DFT results

Compound  System  Functional  q_Hirshfeld(Mn) [e]  Cyclopentadienyl Hirshfeld charge q(Cp) [e]  Hirshfeld fragment charge of each CO ligand [e]  Hirshfeld group charge of methyl isocyanide [e]  Hirshfeld spin on Mn  Total Hirshfeld spin population of the C5H5 fragment
gaseous MnCp(CO)2(CNMe)⁺  doublet, cation of: dicarbonyl(cyclopentadienyl)(methyl isocyanide)manganese  ωB97X-D3(BJ)  0.12  0.32  0.12  0.34  0.94  0.01